- ScCo4Sn2Ge4 [I-42m, tetragonal]: r2SCAN+rVV10 volume 15.7 Å³/atom
- Nb2WMo [P4/mmm], (110) surface, 6.8 Å film: DFT-HSE06 density of states within about 0.2 eV of the Fermi level 0.818 states/eV per atom
- MgSb4Te7 [P-3m1, trigonal], neutral point defect V_Sb (site 1 of 2), 48-atom simulation cell, with respect to the elemental phases: PET-OMat-S+D3(BJ) (machine-learned potential) formation energy 1.36 eV
- HfZrCoAs [P2_1/m, monoclinic]: DFT-PBEsol density of states within about 0.2 eV of the Fermi level 0.745 states/eV per atom, shear modulus (Hill average) 81.94 GPa, Young's modulus (Hill average) 209.8 GPa, Poisson's ratio (Hill average) 0.280, longitudinal speed of sound in a polycrystal 5.198 km/s, transverse speed of sound in a polycrystal 2.873 km/s
- LaPt4Zn2Al(10-10) surface [R-3m, rhombohedral], slab thickness = 6.2 Å: DFT-r2SCAN work function 4.04 eV
- Cd3ZnTe4 [Pmc21], (010) surface, 15.6 Å film: DFT-PBEsol electron affinity 4.01 eV
- KHO(010) surface [P2_1/c, monoclinic], slab thickness = 5.9 Å: DFT-HSE06 theoretical band gap 4.22 eV
- MnFe4Co3 [R-3m, rhombohedral]: AM05 density of states within about 0.4 eV of the Fermi level 0.756 states/eV per atom, spin polarisation near the Fermi level 13.83 %, largest spin moment on one atom 2.669 μB
- RbKNaSb [P-3m1], Bi substituting for Sb, 1 in 8: DFT-PBEsol substitution energy 0.15 eV
- V-phase Sc2AlSi2(100) surface, slab thickness = 16.4 Å: DFT-r2SCAN surface energy 1.54 J/m2
- Nb5Mo4Cu [P4/mmm, tetragonal]: DFT-HSE06 (remark: doubtful: it includes the strain energy of another functional's geometry) formation energy -0.06 eV/atom
- monoclinic iron(III) niobate [P2/c, monoclinic], neutral point defect H_i, 24 atoms per supercell: DFT-HSE06 theoretical widest gap near the Fermi level 1.807 eV, theoretical gap between filled and empty levels 0.906 eV, net spin moment of the cell 19 μB, largest spin moment on one atom 4.241 μB [observed: undoped FeNbO4 (monoclinic, P2/c): optical gap = 2.04 eV (powder, diffuse reflectance)]